D1a TiCu4 (+4.5% biaxial strain parallel to (001), zero out-of-plane strain) was studied in mBEEF, where its DOS within ~0.2 eV of EF equals 0.494 states/eV per atom.

Within DFT-r2SCAN, Ag1 F6 Hf1 (Fm-3m, no. 225) is found to have a DOS within ~0.2 eV of EF of 0.716 states/eV per atom.

Within GAM, Al2 Co1 Cu3 Hf2 (P3m1, no. 156) (+1.6% strain along the [11-20] axis, no transverse cell relaxation) is found to have a DOS within ~0.2 eV of EF of 0.589 states/eV per atom, a strain-induced change in total energy of 2.596 meV atom⁻¹ and a longitudinal stress in uniaxial tension (+) or compression (−) of 3.696 GPa.

Ca1 Mn1 P2 W1 (I-4m2, no. 119) was studied in DFT-r2SCAN (remark: doubtful: it relaxed to a cell whose proportions differ from the given one's by over 8%), where its DOS within ~0.2 eV of EF equals 0.527 states/eV per atom, its spin polarisation near the Fermi level equals 2.51 % and its highest spin moment of any atom equals 3.192 μB.